Computed values

r²SCAN + T-matrix run on wurtzite gallium nitride, vacancy on the N sublattice, charge +1 (remark: not checked against measurements; the defect's scattering is probably a little low; a charged defect's resonance can depend on the cell's size; a lower structure may have been missed; this charge state may not be the stable one) finished: lowest resonant phonon-scattering frequency (sharp or broad, from the scattering phase shifts) = 2.5 THz
PBEsol (partly with r²SCAN force constants) + T-matrix run on rhombohedral indium gallium zinc oxide (R3m, No. 160), oxygen-site sulfur, ordered model, (1 Ga + 3 Zn)-coordinated O site, neutral (remark: not checked against measurements; the real, disordered material conducts heat much less well) finished: lowest resonant phonon-scattering frequency (sharp or broad, from the scattering phase shifts) = 2.4 THz